Formula; Space group; Case; Theory; Electron work function [eV]
Ti₄N; Cmmm; (100)-oriented surface, Ti termination above Ti₂N; r2SCAN; 3.7
Y3Mg3Ir2Pd; P-62m; (10-10) surface, ending in half a plane of YMgPd over Mg; r2SCAN; 3.1
Ba₆Ru₃O₁₄; P3; (101̄0)-oriented surface, O termination above O and Ba; r2SCAN; 3.0
Nb₃VSn₂C₂; P3m1; (101̄0)-oriented surface, Sn (out of NbVSn) termination above 2 Nb (out of Nb₂Sn) and 2 C; r2SCAN; 3.8
RhPt₄; I4/m; (101)-oriented surface, a half-occupied layer of Rh termination above Pt; r2SCAN; 5.1
SrSi6; Cmcm; (100) surface, ending in SrSi6 over SrSi6; r2SCAN; 3.8
SnRuTe; P21/c; (100) surface, ending in Te over Ru; r2SCAN; 5.0
Hf₂Co₂Ir₂GaAl; P4̄m2; (101)-oriented surface, 2 Co termination above GaAl; r2SCAN; 3.7